{"compound": "*CH₂ICHO + *O → *CH₂ICO + *OH on Ru(0001)", "method": "harmonic transition-state theory on optB88-vdW//rev-vdW-DF2", "remark": "the same calculation in rev-vdW-DF2 missed its lab check on barriers; only an estimate, as no saddle converged; a reactant or product has no intact minimum", "log10 of the forward rate constant in s⁻¹ (200 °C, per site at unit coverages)": 4.2, "log10 of the forward rate constant in s⁻¹ (300 °C, per site at unit coverages)": 5.9, "log10 of the forward rate constant in s⁻¹ (400 °C, per site at unit coverages)": 7.2}
{"compound": "H-transfer step from adsorbed CH₃CO to the Mo(110) surface, CH₃CO* → CH₂CO* + H*", "method": "harmonic transition-state theory on RPBE//rev-vdW-DF2", "log10 of the forward rate constant in s⁻¹ (200 °C)": 8.0, "log10 of the forward rate constant in s⁻¹ (300 °C)": 8.8, "log10 of the forward rate constant in s⁻¹ (400 °C)": 9.3, "log10 of the backward rate constant in s⁻¹ (300 °C, per site at unit coverages)": 7.4}